First-principles data

compound & symmetry & system & functional & remark & e²qQ/h of ⁷³Ge [MHz] & Voronoi atomic spin population ρ [electrons] \\
\hline
alpha-quartz GeO$_2$ & P3$_1$21, #152 & O monovacancy paired with an interstitial H atom, charge 0, spin 1/2, about C1 symmetry, nucleus: Ge with 3 O at 1.79 to 1.81 Å, with the most spin & DD-PBE0 on HSE06 geometries & this charge is never the stable one & 36.7 & 0.394 \\